When an ordered monolayer of the carboxylic acid C9H18O2 (R-COOH → RCOO* + H*, R = octyl, H* on a surface anion) on clean β-Ga2O3(010) (2.91 molecules per nm², 2 per cell) is calculated with BEEF-vdW on rev-vdW-DF2 geometries (remark: not checked against measurements; the uncoated surface has a lower, rebuilt form), the SAM formation energy per molecule vs the unfunctionalized surface and gas-phase precursor (negative if exothermic) is -2.71 eV.
We ran HSE06 ΔSCF on r2SCAN+rVV10 geometries on a C atom (bonded to 3 H and Si; C-Si 1.85 Å) of intact adsorbed SiMe2(NMe2)2 on bare bixbyite In2O3(111) (coverage 0.56 per nm²) (remark: not checked against measurements) and found that its change in C 1s binding energy from that of C bonded to one Si and 3 H in bis(dimethylamino)dimethylsilane vapour is 0.05 eV.
When MoF5* → MoF4* + F* on Si-terminated tetragonal MoSi2(112) with 14.5 F/nm² preadsorbed (1.24 nm² cell) is calculated with optB88-vdW//rev-vdW-DF2 (remark: the same calculation in rev-vdW-DF2 missed its lab check on clean surfaces' barriers; the layer has a lower arrangement that the search missed; the surface itself rearranges; counts from the reactant's rearranged layer; the top may be too high, as its layer is in a higher form than the reactant's; may include a further rebuilding of the surface), the E_TS relative to the gas-phase reactant is 0.62 eV.
We ran r2SCAN on InN (indium nitride) (space group P63mc, #186) (wurtzite structure, in shear on (10-10) along [-12-10], other stresses relaxed) and found that its E_strain at shear strain γ = 1.4% is 0.5 meV/atom, its E_strain at shear strain γ = 3.5% is 3.4 meV/atom, its E_strain at shear strain γ = 7% is 13.3 meV/atom, its E_strain at shear strain γ = 10.5% is 29.5 meV/atom, its E_strain at shear strain γ = 14% is 51.1 meV/atom and its E_strain at shear strain γ = 17.5% is 77.3 meV/atom.
When the gallium silicate model compound Si(OH)3-OGa(OH)2(H2O) undergoing Si–O cleavage by HF2⁻ in aqueous medium (3 further explicit waters, etchant at 1 mol/L, associative path) is calculated with PBE0-D3(BJ)/SMD//B3LYP-D4 (remark: this method missed its lab check; the metal has fewer neighbors than in many solids, so may react far more easily than its film; the metal may hold too few waters; forms with a further bridge, which can be much lower, were left out), the ΔG‡(25 °C, largest rise from reactants or any earlier minimum) is 41.4 kJ/mol and the log10 k (Eyring, per bond, k in s⁻¹, 25 °C, 1 M etchant) is 5.5.
We ran LAK on r2SCAN geometries on the 98 O atoms in amorphous phase of In-Ga-Zn-O with 3:1:1 cation stoichiometry (defect-free, quenched sample 6) (remark: such values missed their lab check; a learned potential made the glass) and found that its average magnitude of the ¹⁷O quadrupole coupling constant C_Q over all O atoms is 3.13 MHz, its mean oxygen-17 quadrupolar coupling magnitude C_Q for the 43 atoms with 3 metal nearest neighbours is 4.30 MHz and its mean oxygen-17 quadrupolar coupling magnitude C_Q for the 55 atoms with 4 metal nearest neighbours is 2.22 MHz.
We ran HSE06 on O interstitial near SiO2 on both polar faces of GaN (0.8 Å into the amorphous SiO2 from interface 1, the Ga face, (0001), of GaN against SiO2, bonded to 2 Ga + 1 Si at charge +1, bonded to 1 Ga + 1 Si at charge -2) (remark: one site in one model; the defect moves or rebonds away from this site) and found that its net spin moment of the cell at charge -2 is 0.00 μB, its length of the shortest bond formed by the O atom, with Si, charge state -2 is 1.619 Å and its IAO atomic charge of O for the defect in charge state -2 is -0.87 e.
When the Ge_La–N_O complex in hexagonal lanthanum oxide (space group P-3m1, #164) (in its lowest form at each charge) is calculated with DD-r2SCAN (remark: not checked against measurements), the V_rel (q = 0) is -1.4 Å^3, the dE_f/dε for biaxial strain in the (001) plane, tension positive, q = 0 is 181 meV/% and the formation energy change per unit tensile strain under [100] uniaxial stress, defect charge 0 is 35 meV/%.
When the reaction O-H* + MgCp2 → O-Mg(C5H5)* + CpH (first ligand exchange) on hydroxylated α-Al2O3(0001) surface with 5.1 nm⁻² terminal and 5.1 nm⁻² bridging OH (1.37 nm² cell) is calculated with HSE06-D3(BJ)//r2SCAN+rVV10, the calculated energy gap of the unreacted thin slab including surface states is 6.73 eV, the highest occupied orbital energy E_HOMO of the unreacted slab (vacuum level at zero) is -8.36 eV and the slab LUMO energy relative to vacuum before the reaction step is -1.63 eV.
When Li diffusing by the vacancy mechanism in titanium aluminum carbide (Ti2AlC) (space group P63/mmc, #194) (on Al's site, paired with a vacancy of Al) is calculated with optB86b-vdW on r2SCAN geometries (remark: not checked against measurements; a structure wasn't relaxed in its final electronic state; activation energies built on it missed their lab check), the in-plane migration barrier, (001) plane is 0.75 eV and the highest saddle-point energy for solute jumps, relative to the most stable solute–vacancy pair is 0.45 eV.
When the Mg_i defect in cubic boron arsenide (space group F-43m, #216) (charge +2) is calculated with HSE06 (partly with r2SCAN force constants) + T-matrix (remark: not checked against measurements; from a small supercell, whose images affect the defect strongly), the lowest frequency of resonant phonon scattering, identified from phase shifts, sharp or broad is 8.0 THz.
When the reaction Ru(dmpd)2* → Ru(dmpd)* + dmpd* on Ru(10-11) (dmpd: 2,4-dimethylpentadienyl) is calculated with r2SCAN+rVV10//rev-vdW-DF2 (remark: this method puts whole depositions too far uphill), the reaction energy with each species adsorbed separately is -4.23 eV.
We ran G0W0@ωB97X-D3(BJ)//ωB97X-D3(BJ) on gaseous MoCl4(NEt2) (name: tetrachloro(diethylamido)molybdenum) (remark: not checked against measurements) and found that its ionization energy of occupied level 13, counted from the highest, degenerate levels grouped is 13.2 eV, its ionization energy of occupied level 14, counted from the highest, degenerate levels grouped is 13.6 eV, its ionization energy of occupied level 15, counted from the highest, degenerate levels grouped is 13.6 eV, its ionization energy of occupied level 16, counted from the highest, degenerate levels grouped is 13.8 eV, its ionization energy of occupied level 17, counted from the highest, degenerate levels grouped is 14.1 eV and its ionization energy of occupied level 18, counted from the highest, degenerate levels grouped is 14.3 eV.
When the gas-phase dissociation TiCl3(NMe2) → TiCl3 + NMe2 is calculated with CCSD(T)//ωB97X-D3(BJ) (remark: not checked against measurements; some of this molecule's thresholds have a large triples correction), the BDE at 0 K is 3.43 eV.
When a surface O atom (bonded to H and Zr, and to Hf of the adsorbate; 0.2 Å above the adsorbate-free surface's top heavy atom) beside intact adsorbed Hf(MeCp)2Me(OMe) on hydroxylated monoclinic ZrO2(-111), with 4.5 bridging OH per nm² (coverage 0.75 per nm²) is calculated with PBEsol ΔSCF on r2SCAN+rVV10 geometries (remark: its lab check passed, but had no case like this), the BE(O 1s) relative to E_vac of the surface prior to adsorption (single-line experimental calibration) is 535.86 eV and the XPS chemical shift of O 1s from the substrate component is 1.03 eV.
We ran r2SCAN+rVV10 with HSE06 band edges on the Sr_As defect in As2Se3 (arsenic triselenide) (space group C2/m, #12) (on the 4i site with 3 Se neighbours at a mean 2.47 Å) (remark: this method missed its lab check) and found that its most positive stable charge state is 0.00 e and its lowest stable charge state is -1 e.
When the reaction Ti-O + NH3 → Ti-NH2 + H-O of one molecule with one Ti-O bond in TiSi2O6 in the amorphous state (at one 2.18 Å bond picked for a low product, with the attacked Ti bonded to 6 O, and the leaving O to 3 Ti at angles of 92° and 98° to the bond) is calculated with r2SCAN on r2SCAN+rVV10 geometries (remark: barely checked against measurements; a learned potential made the glass; other bonds change too; probably about 0.2 eV too low, to judge by coupled cluster on molecules; the search is unsure in glasses with a metal; includes the molecule's move from another atom, where it may react more easily), the barrier height from the molecule's lowest-energy configuration adjacent to the bond is 1.15 eV.
We ran G0W0@ωB97X-D3(BJ)//ωB97X-D3(BJ) on gaseous Ti(NMe2)2(OH)2 (name: bis(dimethylamido)dihydroxotitanium) (remark: not checked against measurements) and found that its ionization energy of occupied level 7, counted from the highest, degenerate levels grouped is 11.9 eV, its ionization energy of occupied level 8, counted from the highest, degenerate levels grouped is 13.0 eV, its ionization energy of occupied level 9, counted from the highest, degenerate levels grouped is 13.8 eV, its ionization energy of occupied level 10, counted from the highest, degenerate levels grouped is 15.0 eV, its ionization energy of occupied level 11, counted from the highest, degenerate levels grouped is 15.3 eV and its ionization energy of occupied level 12, counted from the highest, degenerate levels grouped is 15.6 eV.
When a Ga atom (bonded to 5 O; 3.30 Å from the defect) at an O vacancy holding one H (charge +1; as H on metal; the missing O was bonded to 2 Ga and 1 Zn; nearest metals Ga at 1.7 Å, Zn at 2.0 Å, Ga at 2.5 Å, Zn at 2.9 Å and Ga at 3.1 Å) in amorphous Ga-Zn mixed oxide with a molar Ga-to-Zn ratio of 2:1 is calculated with r2SCAN (remark: not checked against measurements; a learned potential made the glass; includes a lasting rearrangement of the glass; without the cell's charged background, about 0.2 eV higher per unit of positive charge; with the core hole its sign may differ), the initial-state chemical shift of the Ga 1s binding energy from its mean in the defect-free film is -0.06 eV and the change in the atom's initial-state Ga 1s binding energy on introducing the defect is -0.16 eV.
When an isolated Cu adatom at the A step of stepped Au(111) (square microfacet) is calculated with transition-state theory on PBEsol with r2SCAN+rVV10's prefactor (remark: the same calculation in r2SCAN+rVV10 missed its lab check on barriers), the hopping rate per path along the step edge, at its foot, at 25 °C is 150 s⁻¹, the hopping rate per path along the step edge, at its foot, at 100 °C is 19000 s⁻¹, the hopping rate per path along the step edge, at its foot, at 250 °C is 4.9e+06 s⁻¹ and the hopping rate per path along the step edge, at its foot, at 400 °C is 1.1e+08 s⁻¹.
When the CHCCH(CH)O adsorbate on Ir(100) is calculated with r2SCAN+rVV10//rev-vdW-DF2 (remark: the same calculation in rev-vdW-DF2 missed its lab check), the ΔE_f (vs. CH4(g), H2O(g), H2(g)) is 4.21 eV.
When La on Si's site in Ni3Si (space group Pm-3m) (rich limits set by the pure elements or spontaneous vacancies, ignoring other compounds) is calculated with r2SCAN (remark: not checked against measurements), the dissolution energy of La from bulk La (Ni-rich) is 1.72 eV and the dissolution energy of La from bulk La (Si-rich) is 3.46 eV.
We ran HSE06-D3(BJ)//r2SCAN+rVV10 on the reaction In(N2H4)* + N2H4(g) → In(N2H4)2* at a top In atom (originally bonded to 6 F) on InF3 (01-12) surface (1.17 nm² cell) (remark: not checked against measurements; a state may be metastable) and found that its energy change on ligand uptake is -1.17 eV.
When CHCHC* on CsCl-structured RuSi(110), Ru/Si-terminated, precovered with 14.4 Si nm⁻² (0.97 nm² cell) is calculated with rev-vdW-DF2 (remark: this method missed its lab check on clean surfaces), the energy of formation from CH4(g) and H2(g) is 3.57 eV and the change in adsorbate binding energy from the clean surface (positive = weakened, negative = strengthened) is -0.25 eV.